DFT results

| Crystal | Symmetry | Case | Functional | Remark | Result |
|---|---|---|---|---|---|
| Sc2AsPO6 | No. 160 | - | SevenNet-0 (machine-learned potential) | - | C44 17.55 GPa; maximum zone-centre phonon frequency ω_max of the modelled cell 698.8 1/cm; excess enthalpy over a mechanical mixture of R3m ScAsO3 and R3m ScPO3 20.26 meV atom⁻¹; νH 0.340; polycrystalline longitudinal elastic wave velocity vl 5.494 km/s; transverse wave speed cT in a polycrystalline solid 2.706 km/s |
| Sn8Ge4Pb3Si | No. 6 | - | r2SCAN | - | average DOS within approximately ±0.4 eV of the Fermi level 0.117 states/eV per atom; excess enthalpy over a mechanical mixture of R-3m Sn2GeSi and R-3m Sn2GePb 1.649 meV atom⁻¹ |
| CdSbSe2I | No. 12 | - | r2SCAN | - | a-axis lattice constant 13.75 Å; lattice constant b 4.138 Å; unit cell dimension c 10.45 Å |
| ordered Cd0.25Zn0.75Se0.5Te0.5 | No. 38 | - | LDA | doubtful: it includes the strain energy of another functional's geometry | formation enthalpy -0.5 eV/atom |
| magnesium vanadium oxide MgVO3 | No. 63 | - | PBEsol+DMFT | - | largest local d moment surviving at long times in the paramagnet 1.012 μ_B; maximum instantaneous local moment of a d shell 1.586 μ_B |
| SrBa5S5O | No. 8 | - | HSE06 | - | formation enthalpy -2.3 eV/atom |
| Zr3SSe4Te | No. 156 | phosphorus on the sulfur site, 1 in 4 | r2SCAN+D3(BJ) | - | a-axis lattice constant 3.787 Å; unit cell dimension c 18.75 Å; mean dopant–neighbour distance over the 3 closest atoms 2.525 Å; volume change per atom -0.211 % |
| D011 Al3Ni | - | iron on the aluminum site (3-fold site), 1 in 24 | PBEsol | - | substitution energy E_sub 0.6 eV |
| intermetallic MgSc5Ir4 | No. 123 | (110) face, 6.6 Å film | TM | - | average DOS within approximately ±0.2 eV of the Fermi level 0.731 states/eV per atom |
| intermetallic Ti4NiAl7 | No. 71 | (001) face, 12.0 Å film | PBEsol | - | workfunction 4.3 eV |
| intermetallic CoPt4Zn | No. 123 | (110) face, 3.9 Å film | PBEsol | - | mean nearest-neighbour (NN) spacing 2.531 Å; z_max − z_min of the slab's atomic positions 2.395 Å; shortest interatomic distance 2.419 Å |
| ordered AlTa0.5Nb0.5O4 | No. 8 | neutral aluminum vacancy (site 1 of 2), 36-atom cell, from the pure elements | MS0 | doubtful: it includes the strain energy of another functional's geometry | ΔEf 12.7 eV |
| intermetallic Ir4CuAl5 | No. 123 | gold on the copper site, 1 in 4 | PBEsol | - | substitution energy E_sub 0.1 eV |
| HfTiN | P3m1 | (11-20) surface, 9.3 Å film | HSE06 | - | theoretical bandgap energy 0.0 eV |
| scandium indium aluminum oxide ScIn2AlO6 | No. 12 | nitrogen on the oxygen site (3-fold site), 1 in 24 | HSE06 | - | theoretical largest energy gap near the Fermi level 3.200 eV; theoretical energy gap between occupied and unoccupied states 3.200 eV; net spin magnetization integrated over the cell 1 μ_B; largest atomic spin magnetic moment 0.730 μ_B |
| ZrPd2Zn2 | P4/mbm | - | MACE-MPA-0 (machine-learned potential) | - | C44 49.06 GPa; νH 0.349; polycrystalline longitudinal elastic wave velocity vl 4.563 km/s; transverse wave speed cT in a polycrystalline solid 2.196 km/s; Debye temperature from elastic constants 291.4 K |